Calculated properties

Calculations on the reaction N-InMe2* + NH3 + NH3 → N-InMe(NH2)* + CH4 + NH3 (co-reactant's ligand exchange; following N-H* + InMe3 → N-InMe2* + CH4; the grafted In is bonded to one N and two NH2 of the surface) on beta-Si3N4 (0001) surface, 6.0 NH2/nm² + 6.0 NH/nm² (lateral cell area of 1.50 nm²) with r²SCAN+rVV10 (remark: this method missed its lab check on barriers) yield an activation energy with respect to the adsorbed reactant of 1.34 eV, a ΔETS with reactants at infinite separation as reference of 0.56 eV and a reverse barrier height with respect to the products in their adsorbed state of 1.82 eV.
Calculations on the reaction OH* + EtOH → OEt* + H2O (EtOH = ethanol) on amorphous SiO2 surface bearing 4.1 OH groups per nm² (slab cell with a surface area of 1.45 nm²) with r²SCAN+rVV10 (remark: this method missed its lab check on barriers; a higher saddle may lie on the way; one patch of a glass that a learned potential made; the saddle covers only part of the step; the slab has a lower form) yield an energy barrier with respect to the adsorbed state of 1.31 eV and a ΔE‡ relative to the separated reactants of 0.32 eV.
With ωB97M-V//r²SCAN+rVV10 with a CCSD(T) cluster correction, we obtain for the etch step (*Si)3Si(OH) + HF(g) → (*Si)3SiF + H2O(g) (HF replacing OH) on Si(111), with one OH on each top Si atom (1.15 nm² cell) (remark: r2SCAN+rVV10 missed its lab check on barriers) a reaction barrier with respect to the adsorbed reactant of 0.93 eV, a saddle-point energy relative to the separated reactants of 0.27 eV and an energy barrier of the back reaction from the adsorbed products of 0.84 eV.
Calculations on the reaction Br* + H* → HBr(g) (recombinative desorption) at the two atoms of one dimer (Ge-Br and Ge-H) on otherwise bare Si(001)-(2×1) (lateral cell area of 2.36 nm²) with rev-vdW-DF2//r²SCAN+rVV10 (remark: r2SCAN+rVV10 missed its lab check on barriers; no saddle was found) yield an activation barrier of 1.84 eV.